Computed values

GGA-PBEsol predicts that Pb2HgS3 (P3m1, no. 156) has a formation energy from the elements of -0.28 eV/atom.